DFT results

orthorhombic Fe3CoNi8 [Cmmm, no. 65], +1.5% (001) biaxial strain, out-of-plane dimension fixed by r2SCAN+rVV10 => density of states within about 0.4 eV of the Fermi energy 0.530 states/eV per atom, spin polarisation near the Fermi level -46.95 %, highest spin moment of any atom 3.158 μ_B
HfZrCu2Ga2 [P-6m2], P-6m2 order with 25% unlike pairs by MGGAC => density of states within about 0.4 eV of the Fermi energy 0.473 states/eV per atom
orthorhombic Mn3Fe2Co3 [Pmm2, no. 25] by HISS => density of states within about 0.4 eV of the Fermi energy 0.238 states/eV per atom, spin polarisation near the Fermi level 12.86 %, highest spin moment of any atom 3.900 μ_B
orthorhombic IrGa2O6 [Pnnm, no. 58], uniaxial strain ∥ [100]: +2%, transverse dimensions constant by DFT (PBEsol) => density of states within about 0.4 eV of the Fermi energy 0.501 states/eV per atom, total energy per atom referenced to zero strain 1.293 meV/atom, applied uniaxial stress (σ > 0 for tension) 2.390 GPa
orthorhombic ordered Cd1.5Zn0.5Ag [Cmmm, no. 65] by r2SCAN meta-GGA => density of states within about 0.4 eV of the Fermi energy 0.239 states/eV per atom
orthorhombic Co6PtNi5 [Immm, no. 71] by r2SCAN meta-GGA => density of states within about 0.4 eV of the Fermi energy 0.826 states/eV per atom, spin polarisation near the Fermi level -67.10 %, highest spin moment of any atom 1.976 μ_B
triclinic AgSb2Br12 [P-1, no. 2] by PBEsol+D3(BJ) => density of states within about 0.4 eV of the Fermi energy 0.513 states/eV per atom
Hf2OsAl3 [P63/mmc] by HSE06 hybrid DFT => density of states within about 0.4 eV of the Fermi energy 0.465 states/eV per atom, VRH shear modulus G 104.4 GPa, VRH-averaged elastic modulus E 258.9 GPa, C11 279.0 GPa, C12 108.4 GPa, C13 98.91 GPa
orthorhombic HfCr2N [Cmmm, no. 65] by DFT-LDA => density of states within about 0.4 eV of the Fermi energy 0.966 states/eV per atom
monoclinic TaMnSe5 [P2_1/m, no. 11] by r2SCAN+rVV10 (remark: not the ground state) => density of states within about 0.4 eV of the Fermi energy 0.278 states/eV per atom, spin polarisation near the Fermi level 65.48 %, highest spin moment of any atom 3.791 μ_B
Y3As2Bi [P-3m1], P-3m1 order with 33% unlike pairs by r2SCAN meta-GGA => density of states within about 0.4 eV of the Fermi energy 0.165 states/eV per atom
C16H8F2N2Se2 [P21/c] by optB88-vdW => density of states within about 0.4 eV of the Fermi energy 0.089 states/eV per atom